First-principles data

DFT-HSE06 run on (V_O + N) near the interface of amorphous SiO2 with overlying monoclinic HfO2(001), 0.6 Å deep in a-SiO2, measured from interface 1 (remark: one site in one model; a metastable level; this method missed its lab check) finished: E_t − E_V (0/-1, m-HfO2) = 2.30 eV